Compound	Case	Theory	Remark	Energy relative to the bulk cubic (fluorite, Fm-3m) phase and free H2O at 0 K [meV per cation]
a free-standing (110) film of 8 cation layers cut from cubic (fluorite, Fm-3m) CeO2	with 1 H2O taken up on each face per 42 Å² cell	PBEsol on r2SCAN+rVV10 geometries	not checked against measurements	256.5